{"formula": "Al2AsSb", "sg": "#160", "case": "-1.5% uniaxial strain along [0001]", "xc": "MACE-MPA-0 (machine-learned potential)", "lowest q = 0 optical phonon frequency ν_opt (minus sign if imaginary) [cm^-1]": 58.72}
{"formula": "Cu6InAuS4", "sg": "#148", "xc": "DFT-PBE", "remark": "doubtful: it includes the strain energy of another functional's geometry", "E_f [eV atom⁻¹]": 0.07}
{"formula": "FeSi", "sg": "#198", "case": "on the lattice of RuSi", "measured": "unstrained FeSi (phase not stated): saturation moment per atom 0.1 μB (5 K, disordered alloy, per Fe atom, magnetisation measurements)", "xc": "PW91", "magnetization M [Bohr magnetons per atom]": 0.51}
{"formula": "Sr2PbSn3O9", "sg": "#123", "case": "at 4 GPa", "xc": "DFT-PBE", "conduction-band effective mass [m0]": 0.22}
{"formula": "CdHfBi2", "sg": "#166", "xc": "PET-OMat-S (machine-learned potential)", "mean atomic volume [Å³/atom]": 28.4}
{"formula": "LaYIn2O6", "sg": "P3m1", "case": "at 9 GPa", "xc": "GW (G0W0@PBE)", "theoretical electronic band gap [eV]": 2.76}
{"formula": "Sr2PtSeO6", "sg": "#12", "case": "on the lattice of Sr2PtTeO6", "xc": "DFT-PBEsol", "mean NN distance [Å]": 1.991, "average nearest-neighbor distance at the 6-coordinate Se site [Å]": 1.844}
{"formula": "Nb2TiVO8", "sg": "#12", "xc": "DFT-PBEsol", "mean atomic volume [Å³/atom]": 11.0}